First-principles data

Formula	Symmetry	System	Functional	Remark	Result
SnMgSSe	-	2D form	HSE06	doubtful	electron affinity 4.0 eV
tetragonal K2NaLaF6	I4/m	-	PET-MAD-S 1.6 (machine-learned potential)	without LO-TO splitting	highest zone-center phonon frequency 454 cm⁻¹
tetragonal C4H12Cl2CoN20	P4nc	at 16 GPa	BLYP+U	-	net magnetic moment 0.1 μB per atom
monoclinic ZrTi2SnTe8	P2	-	LDA	doubtful: it includes the strain energy of another functional's geometry	formation energy -0.5 eV per atom